{"compound": "HfTa2Fe3", "space_group": "P4/mmm", "system": "on the lattice of NbTa2Fe3", "method": "DFT (PBEsol)", "compression modulus [GPa]": 239}